Q: What does ωB97M-V//r²SCAN+rVV10 give for the reaction Hf(MeCp)2Me(OMe) → Hf(MeCp)2(OMe)* + Me* (Hf(MeCp)2Me(OMe) = methoxo(methyl)bis(methylcyclopentadienyl)hafnium) on amorphous HfO2 surface with 6.7 F atoms per nm² (1.19 nm² of surface per supercell) (remark: r2SCAN+rVV10 missed its lab check on barriers; a lower path may exist; crowded by its periodic images; one patch of a glass that a learned potential made; the slab has a lower form)?
A: The activation barrier from the adsorbed state is 1.13 eV and the apparent activation energy relative to the separated reactants is -1.06 eV.